Calculated properties

[r²SCAN] MnTi2Se4 in C2/m: log-log slope of magnetic moment versus volume = 0.59, bulk modulus under hydrostatic loading = 61.6 GPa
[r²SCAN] ThRu2 in Fd-3m: log-log slope of magnetic moment versus volume = 9.19, bulk modulus under hydrostatic loading = 177 GPa
[r²SCAN] C4FeTb2 in Ibam, orthorhombic (remark: 4f moments left out): log-log slope of magnetic moment versus volume = 3.55, bulk modulus under hydrostatic loading = 150 GPa
[r2SCAN+rVV10] Ba3CrS5 in P63/mcm, hexagonal: log-log slope of magnetic moment versus volume = 0.25, bulk modulus under hydrostatic loading = 49.0 GPa
[r²SCAN] Co2Ta2Zn in P4/mbm, tetragonal: log-log slope of magnetic moment versus volume = 5.08, bulk modulus under hydrostatic loading = 191 GPa
[r²SCAN] GdTaO4 in I41/a: log-log slope of magnetic moment versus volume = 0.02, bulk modulus under hydrostatic loading = 134 GPa
[r²SCAN] AlCoNbRu in F-43m, cubic: log-log slope of magnetic moment versus volume = 1.41, bulk modulus under hydrostatic loading = 214 GPa
[r2SCAN+U+rVV10] C2FeO6 in P-3, trigonal: log-log slope of magnetic moment versus volume = 0.17, bulk modulus under hydrostatic loading = 37.3 GPa
[r²SCAN] LaCo2As2 in P4/nmm: log-log slope of magnetic moment versus volume = 2.55, bulk modulus under hydrostatic loading = 127 GPa
[r²SCAN] FePd5Zn4 in P4/mmm, tetragonal: log-log slope of magnetic moment versus volume = 0.28, bulk modulus under hydrostatic loading = 160 GPa
[r²SCAN] NiY3Zn3 in Imm2, orthorhombic: log-log slope of magnetic moment versus volume = -0.08, bulk modulus under hydrostatic loading = 67.9 GPa
[r²SCAN] CoHf2Sb in P21/m, monoclinic: log-log slope of magnetic moment versus volume = 4.68, bulk modulus under hydrostatic loading = 123 GPa
[r²SCAN] YNiPt2 in P4/mmm: log-log slope of magnetic moment versus volume = 1.25, bulk modulus under hydrostatic loading = 166 GPa
[r²SCAN] PdZn3Zr3 in Imm2, orthorhombic: log-log slope of magnetic moment versus volume = -0.35, bulk modulus under hydrostatic loading = 113 GPa
[r²SCAN] Sr2Y3Sn4 in P21/c: log-log slope of magnetic moment versus volume = 0.33, bulk modulus under hydrostatic loading = 51.9 GPa
[r²SCAN] C4Y8Zn in C2/m, monoclinic: log-log slope of magnetic moment versus volume = 2.47, bulk modulus under hydrostatic loading = 66.7 GPa
[r²SCAN] ordered Hf0.5Zr0.5Mn2 in P63mc, hexagonal: log-log slope of magnetic moment versus volume = 1.30, bulk modulus under hydrostatic loading = 89.0 GPa
[r²SCAN] CuGa2PdTi2 in P-6m2, hexagonal: log-log slope of magnetic moment versus volume = 0.58, bulk modulus under hydrostatic loading = 140 GPa
[r²SCAN] CoGa3Y in Pm-3m, cubic: log-log slope of magnetic moment versus volume = 3.15, bulk modulus under hydrostatic loading = 96.0 GPa
[r²SCAN] Al5Mn2Ta in I4/mmm, tetragonal: log-log slope of magnetic moment versus volume = 1.80, bulk modulus under hydrostatic loading = 114 GPa
[r²SCAN] Co8Mg in I4/mmm, tetragonal: log-log slope of magnetic moment versus volume = 0.39, bulk modulus under hydrostatic loading = 175 GPa
[r²SCAN] AgBaSr3 in Pm-3m, cubic: log-log slope of magnetic moment versus volume = -0.04, bulk modulus under hydrostatic loading = 15.8 GPa
[r²SCAN] Ba2AlGe in P21/m: log-log slope of magnetic moment versus volume = -0.59, bulk modulus under hydrostatic loading = 27.6 GPa
[r²SCAN] CoCrPtV in Pmmm, orthorhombic: log-log slope of magnetic moment versus volume = 2.25, bulk modulus under hydrostatic loading = 136 GPa